A neutral Cd vacancy (next to 4 Se) in Cd3BeS2Se2 (space group P3m1, No. 156) (32-atom cell) was studied in r2SCAN meta-GGA (remark: doubtful: the moment doesn't fit the electron count, so bands are partly filled on this k-mesh), where its total spin moment per cell equals 1.557 μ_B and its largest on-site spin moment equals 0.426 μ_B.
A substitutional Cl impurity at the S site (next to 3 W) in MoWS4 (space group P-6m2, No. 187) (1 in 16) was studied in DFT (PBE) (remark: doubtful), where its total spin moment per cell equals 0.169 μ_B and its largest on-site spin moment equals 0.029 μ_B.
Within PW91, a substitutional Ru impurity at the Nb site in rhombohedral NbKO3 (1 in 7) is found to have a total spin moment per cell of 3 μ_B and a largest on-site spin moment of 1.752 μ_B.
A neutral Li interstitial in NbTaLi2O6 (space group R3, No. 146) (40-atom cell) was studied in DFT (PBE) (remark: doubtful), where its total spin moment per cell equals 0.241 μ_B and its largest on-site spin moment equals 0.033 μ_B.